Simulation summary

- gas-phase reaction SeFCl → SeCl + F: PBE0-D3(BJ) interatomic distance from selenium to the fluorine atom of the leaving ligand in the reactant 1.743 Å, total Wiberg-Mayer bond order to the leaving ligand 0.75, relaxed force constant (1/compliance constant) of the scissile bond 414 N/m, net Bader charge on the leaving group in the reactant -0.60 e, De (frozen fragment geometries) 334 kJ mol⁻¹
- gas-phase reaction SeMeF → SeMe + F: PBE0-D3(BJ) interatomic distance from selenium to the fluorine atom of the leaving ligand in the reactant 1.761 Å, total Wiberg-Mayer bond order to the leaving ligand 0.74, relaxed force constant (1/compliance constant) of the scissile bond 399 N/m, net Bader charge on the leaving group in the reactant -0.63 e, De (frozen fragment geometries) 348 kJ mol⁻¹